crystal; space group; case; functional; result
Pb2ZrTiO6; R3m; Au-on-Ti substitution; DD-RSH-CAM; "minimum Au–O interatomic distance in charge state +1 1.97 Å; distance of the Au atom from the lattice site, charge +1 0.17 Å; minimum Au–O interatomic distance in charge state -1 1.98 Å; distance of the Au atom from the lattice site, charge -1 0.12 Å; minimum Au–O interatomic distance in charge state -3 1.98 Å; distance of the Au atom from the lattice site, charge -3 1.08 Å"
HfZrO4; P21; Au on Hf's site, an ordered alloy; HSE06 hybrid DFT; "minimum Au–O interatomic distance in charge state -2 2.07 Å; distance of the Au atom from the lattice site, charge -2 0.27 Å; minimum Au–O interatomic distance in charge state -3 1.98 Å; distance of the Au atom from the lattice site, charge -3 1.07 Å"